First-principles data

## isolated neutral Rh–I atom pair, lowest state found, head-on (180° c.m. scattering), c.m. energies
scalar-relativistic PBE0 results
remark: not checked against measurements
distance of closest approach (at 1000 eV): 0.717 Å
distance of closest approach (at 3000 eV): 0.518 Å

## isolated neutral N–K atom pair, lowest state found, head-on (180° c.m. scattering), c.m. energies
scalar-relativistic PBE0 results
remark: not checked against measurements
distance of closest approach (at 1 eV): 1.735 Å
distance of closest approach (at 3 eV): 1.497 Å
distance of closest approach (at 10 eV): 1.176 Å
distance of closest approach (at 30 eV): 0.956 Å
distance of closest approach (at 100 eV): 0.741 Å
distance of closest approach (at 300 eV): 0.541 Å

## an isolated pair of neutral Ba and Hg atoms, lowest electronic state found, head-on collision, by centre-of-mass energy
scalar-relativistic CCSD(T) results
remark: not checked against measurements; less sure, as one determinant describes the pair poorly
distance of closest approach (at 1000 eV): 0.787 Å

## isolated neutral Ne–Nb atom pair, lowest state found, head-on (180° c.m. scattering), c.m. energies
scalar-relativistic PBE0 results
remark: not checked against measurements
distance of closest approach (at 1 eV): 1.953 Å
distance of closest approach (at 3 eV): 1.722 Å
distance of closest approach (at 10 eV): 1.463 Å
distance of closest approach (at 30 eV): 1.200 Å
distance of closest approach (at 100 eV): 0.903 Å
distance of closest approach (at 300 eV): 0.679 Å

## an isolated pair of neutral Li and Mg atoms, lowest electronic state found, head-on collision, by centre-of-mass energy
scalar-relativistic LDA results
remark: not checked against measurements
distance of closest approach (at 1 eV): 2.009 Å
distance of closest approach (at 3 eV): 1.622 Å
distance of closest approach (at 10 eV): 1.138 Å
distance of closest approach (at 30 eV): 0.821 Å
distance of closest approach (at 100 eV): 0.566 Å
distance of closest approach (at 300 eV): 0.3541 Å

## an isolated pair of neutral Ne and Hf atoms, lowest electronic state found, head-on collision, by centre-of-mass energy
scalar-relativistic CCSD(T) results
remark: not checked against measurements
distance of closest approach (at 1000 eV): 0.507 Å
distance of closest approach (at 3000 eV): 0.3474 Å

## isolated neutral W–Os atom pair, lowest state found, head-on (180° c.m. scattering), c.m. energies
scalar-relativistic Hartree-Fock results
remark: not checked against measurements
distance of closest approach (at 300 eV): 0.986 Å
distance of closest approach (at 1000 eV): 0.762 Å
distance of closest approach (at 3000 eV): 0.580 Å

## isolated neutral Sb–Pt atom pair, lowest state found, head-on (180° c.m. scattering), c.m. energies
scalar-relativistic r2SCAN results
remark: not checked against measurements
distance of closest approach (at 300 eV): 1.015 Å
distance of closest approach (at 1000 eV): 0.761 Å
distance of closest approach (at 3000 eV): 0.561 Å

## an isolated pair of neutral Al and Cr atoms, lowest electronic state found, head-on collision, by centre-of-mass energy
scalar-relativistic MP2 results
remark: not checked against measurements; less sure, as one determinant describes the pair poorly
distance of closest approach (at 10 eV): 1.436 Å
distance of closest approach (at 30 eV): 1.168 Å
distance of closest approach (at 100 eV): 0.907 Å

## isolated neutral Al–In atom pair, lowest state found, head-on (180° c.m. scattering), c.m. energies
scalar-relativistic LDA results
remark: not checked against measurements
distance of closest approach (at 1000 eV): 0.530 Å
distance of closest approach (at 3000 eV): 0.3594 Å

## isolated neutral Li–Pt atom pair, lowest state found, head-on (180° c.m. scattering), c.m. energies
scalar-relativistic MP2 results
remark: not checked against measurements; lacks spin-orbit coupling, which matters here
distance of closest approach (at 1 eV): 1.480 Å
distance of closest approach (at 3 eV): 1.368 Å
distance of closest approach (at 10 eV): 1.181 Å
distance of closest approach (at 30 eV): 0.974 Å
distance of closest approach (at 100 eV): 0.740 Å

## isolated neutral Ag–Au atom pair, lowest state found, head-on (180° c.m. scattering), c.m. energies
scalar-relativistic Hartree-Fock results
remark: not checked against measurements
distance of closest approach (at 1 eV): 2.148 Å
distance of closest approach (at 3 eV): 2.011 Å
distance of closest approach (at 10 eV): 1.793 Å
distance of closest approach (at 30 eV): 1.552 Å
distance of closest approach (at 100 eV): 1.258 Å
distance of closest approach (at 300 eV): 0.998 Å

## an isolated pair of neutral S and Zn atoms, lowest electronic state found, head-on collision, by centre-of-mass energy
scalar-relativistic PBE0 results
remark: not checked against measurements
distance of closest approach (at 1000 eV): 0.4878 Å
distance of closest approach (at 3000 eV): 0.325 Å

## isolated neutral N–Lu atom pair, lowest state found, head-on (180° c.m. scattering), c.m. energies
scalar-relativistic MP2 results
remark: not checked against measurements
distance of closest approach (at 100 eV): 0.841 Å
distance of closest approach (at 300 eV): 0.652 Å
distance of closest approach (at 1000 eV): 0.453 Å
distance of closest approach (at 3000 eV): 0.3047 Å

## isolated neutral V–Ir atom pair, lowest state found, head-on (180° c.m. scattering), c.m. energies
scalar-relativistic r2SCAN results
remark: not checked against measurements
distance of closest approach (at 300 eV): 0.847 Å
distance of closest approach (at 1000 eV): 0.636 Å
distance of closest approach (at 3000 eV): 0.4566 Å

## an isolated pair of neutral Nb and Lu atoms, lowest electronic state found, head-on collision, by centre-of-mass energy
scalar-relativistic ωB97M-V results
remark: not checked against measurements
distance of closest approach (at 1000 eV): 0.696 Å
distance of closest approach (at 3000 eV): 0.515 Å